DFT results

We ran HSE06 on Ni3Sb (Pm-3n) and found that its density of states within about 0.4 eV of the Fermi level is 0.581 states/eV per atom.

When a neutral missing vanadium atom in V3CoGaSe8 (R3m) (26-atom host supercell) is calculated with r²SCAN, the density of states within about 0.4 eV of the Fermi level is 0.347 states/eV per atom, the spin polarisation near the Fermi level is 39.06 %, the net spin moment of the cell is 5.139 μB and the largest spin moment on one atom is 1.750 μB.

We ran r²SCAN on Fe6GaSi (P4/mmm) and found that its density of states within about 0.4 eV of the Fermi level is 0.734 states/eV per atom, its spin polarisation near the Fermi level is -43.67 % and its largest spin moment on one atom is 2.582 μB.

We ran GGA-PBEsol on Zn substituting for In (site 2 of 5) in NiAg8In5 (Amm2) (10% Zn) and found that its density of states within about 0.4 eV of the Fermi level is 0.336 states/eV per atom.

We ran LDA on substitutional Fe on the Ta site in TaMoS4 (R3m) (site fraction 1/4) and found that its density of states within about 0.4 eV of the Fermi level is 0.180 states/eV per atom.

When substitutional Sn on the Si site in ordered TiSi0.5Ge1.5 (C222) (site fraction 1/6) is calculated with LDA, the density of states within about 0.4 eV of the Fermi level is 0.405 states/eV per atom.

When a neutral interstitial N atom in BaAu11Zn (P-1) (26-atom host supercell) is calculated with SOGGA, the density of states within about 0.4 eV of the Fermi level is 0.308 states/eV per atom.

We ran SOGGA11 on substitutional Al on the B site in CrB-type niobium monoboride (Cmcm) (site fraction 1/14) and found that its density of states within about 0.4 eV of the Fermi level is 0.257 states/eV per atom.

When substitutional Nb on the Np site in NpAl3 (Pm-3m) (site fraction 1/8) is calculated with TASK (remark: not the ground state), the density of states within about 0.4 eV of the Fermi level is 0.832 states/eV per atom, the spin polarisation near the Fermi level is 65.99 %, the net spin moment of the cell is 29.7 μB and the largest spin moment on one atom is 3.923 μB.

We ran r²SCAN on a neutral Pd vacancy (next to 10 Pd and 2 Pt) in Pt2Pd7 (P-31m) (27-atom cell) and found that its density of states within about 0.4 eV of the Fermi level is 1.561 states/eV per atom.

We ran BEEF-vdW on a neutral missing Ru atom in RuCo3 (P-6m2) (36-atom host supercell) and found that its density of states within about 0.4 eV of the Fermi level is 1.202 states/eV per atom, its spin polarisation near the Fermi level is -27.47 % and its largest spin moment on one atom is 1.702 μB.

When substitutional Se on the Te site in Pd7GaAs2Te2 (I4/mmm) (site fraction 1/4) is calculated with HSE06, the density of states within about 0.4 eV of the Fermi level is 0.253 states/eV per atom.

We ran MS-B86bl on La2Au3Al4Ge (C222) and found that its density of states within about 0.4 eV of the Fermi level is 0.396 states/eV per atom.

We ran HISS on substitutional As on the Ge site in BaMgAgGe2 (I-4m2) (site fraction 1/10) and found that its density of states within about 0.4 eV of the Fermi level is 0.205 states/eV per atom.

When Zr3PtRhPdAlIn2 (Pm) is calculated with LDA, the density of states within about 0.4 eV of the Fermi level is 0.424 states/eV per atom.

When substitutional Ga on the vanadium site in HfVS4 (P-3m1) (site fraction 1/6) is calculated with rVV10, the density of states within about 0.4 eV of the Fermi level is 0.331 states/eV per atom, the spin polarisation near the Fermi level is 82.78 %, the net spin moment of the cell is 4 μB and the largest spin moment on one atom is 1.230 μB.